We ran DFT (PBEsol) on Cu3RhHf2 [P4mm] and found that its formation energy per atom is -0.36 eV per atom.

We ran DFT (PBEsol) on BiTeSe3 [P21/m] and found that its formation energy per atom is -0.10 eV per atom.

When Al4C2SSe [I-4] is calculated with RPA@r2SCAN, the formation energy per atom is -0.75 eV per atom.

We ran DFT (PBEsol) on V3IrRh [Cmmm] and found that its formation energy per atom is -0.26 eV per atom.

When CsRbOsO4 [C2] is calculated with DFT (PBEsol), the formation energy per atom is -1.41 eV per atom.

When Nb2CuSb3 [P-4m2] is calculated with rev-vdW-DF2, the formation energy per atom is -0.10 eV per atom.

We ran rVV10 on PdIrFe4Ge2 [P-4m2] (remark: doubtful: it includes the strain energy of another functional's geometry) and found that its formation energy per atom is 0.02 eV per atom.

We ran BEEF-vdW on CdAsP [C2] and found that its formation energy per atom is -0.08 eV per atom.

We ran PBEsol+D3(BJ) on ZnCdSe2 [P3m1] (remark: doubtful: it includes the strain energy of another functional's geometry) and found that its formation energy per atom is -0.50 eV per atom.

We ran r2SCAN meta-GGA on Sn2TiO6 [P-31c] and found that its formation energy per atom is -2.29 eV per atom.

When CoMgPI [Pmm2] is calculated with MACE-MPA-0 (machine-learned potential), the formation energy per atom is -0.20 eV per atom.

We ran DFT (PBEsol) on Cu3NS4 [I-42m] and found that its formation energy per atom is 0.14 eV per atom.

We ran DFT-LDA on chalcopyrite InAgSe2 and found that its formation energy per atom is -0.33 eV per atom. Experimentally, InAgSe2 (I-42d) has a formation enthalpy of -241.8 kJ/mol.

When Al2Ag2GeO6 [C2/m] is calculated with r2SCAN-L (remark: doubtful: it includes the strain energy of another functional's geometry), the formation energy per atom is -1.94 eV per atom.

When Ti7PdGe4 [P-3m1] is calculated with HSE06 hybrid DFT (remark: doubtful: it includes the strain energy of another functional's geometry), the formation energy per atom is -0.60 eV per atom.

We ran DFT (PBEsol) on ZnSnSSe [P6_3mc] and found that its formation energy per atom is -0.41 eV per atom.